Simulation summary

MgMn(CN₂)₂ [R3̄m] / r2SCAN / total magnetic moment per atom: 0.00 μB/atom
Ba₂CeCd₂As₄ [R3̄m] / r2SCAN / total magnetic moment per atom: 0.00 μB/atom